Compound  Theory  Zero-field splitting D [MHz]  ZFS parameter E [MHz]  Isotropic ¹³C hyperfine coupling constant A$_{iso}$ at C1 [MHz]  Anisotropic component b of the hyperfine interaction with ¹³C at C1 [MHz]
NV⁻ center in 3C-SiC with one side and one back Sn atom under (+2, +2, 0)% strain  Ours   (PBE, 216 sites)  892.6  30.0  104  18.6